Simulation summary

According to DFT-PBEsol, Al₂LuYO₆ (R3̄) has a hole mass (harmonic mean over directions) of 1.232 m_e, a shear modulus (Hill average) of 83.21 GPa, a Young's modulus (Hill average) of 212.3 GPa, an elastic constant C11 of 315.7 GPa and an elastic constant C12 of 116.9 GPa. According to DFT (r2SCAN), BeAg2SnS4 (I-4) has a hole mass (harmonic mean over directions) of 0.636 m_e. According to AM05, AuAgBa₂O₄ (C2/m) has a hole mass (harmonic mean over directions) of 1.356 m_e. According to DFT-PBEsol, In₃Tl₂Br₃I₂ (C2/m) has a hole mass (harmonic mean over directions) of 0.293 m_e, a shear modulus (Hill average) of 5.32 GPa, a Young's modulus (Hill average) of 14.39 GPa, a highest zone-centre vibration of the computed cell of 95.39 cm⁻¹, an energy of mixing from Tl5Br3I2 and In5Br3I2 in the C2/m structure of 1.116 meV/atom and a Poisson's ratio (Hill average) of 0.353. According to SG4, MgCd2ZnTe4 (Amm2) has a hole mass (harmonic mean over directions) of 0.212 m_e. At the DFT-PBEsol level, NbAg₃O₄ (Imm2) (remark: doubtful) shows a hole mass (harmonic mean over directions) of 1.450 m_e. At the MVS level, HgMg₅O₆ (Amm2) shows a hole mass (harmonic mean over directions) of 1.646 m_e. According to PBEsol+D3(BJ), LiK₂I₂Br (Immm) has a hole mass (harmonic mean over directions) of 1.446 m_e. At the DFT (r2SCAN) level, K4Pd2SO5 (Cm) (remark: doubtful) shows a hole mass (harmonic mean over directions) of 2.003 m_e. At the HSE06+D3(BJ) level, La3YTeSe3At4 (Cm) shows a hole mass (harmonic mean over directions) of 0.476 m_e and an energy of mixing from La4TeSe3At4 and Y4TeSe3At4 in the Cm structure of 12.02 meV/atom. According to AM05, CdMg2Zn2STe4 (Cm) has a hole mass (harmonic mean over directions) of 0.298 m_e. At the rVV10 level, TiSn₂S₃Se₃ (P3m1) (remark: doubtful: the gap is so narrow that the bands may be inverted) shows a hole mass (harmonic mean over directions) of 0.196 m_e. At the DFT (r2SCAN) level, PbCs₂Cl₃I (I4mm) shows a hole mass (harmonic mean over directions) of 0.454 m_e and a highest zone-centre vibration of the computed cell of 170.9 cm⁻¹. At the DFT (r2SCAN) level, YScN₂ (P4mm) shows a hole mass (harmonic mean over directions) of 0.369 m_e. At the MVS level, ZrCa₆S₈ (Fm3̄m) shows a hole mass (harmonic mean over directions) of 0.706 m_e. At the hybrid DFT (HSE06) level, CaLaZnTaO6 (Cm) (remark: doubtful) shows a hole mass (harmonic mean over directions) of 0.705 m_e.